Simulation summary

DFT (PBEsol) gives Al2GeMgN4 (space group I-42m, No. 121) (remark: doubtful) a direction-averaged hole mass mh (harmonic mean) of 0.704 mₑ.

r²SCAN+rVV10 predicts that Cd2SnTe3 (space group Pmn21, No. 31) has a calculated bandgap of 1.48 eV.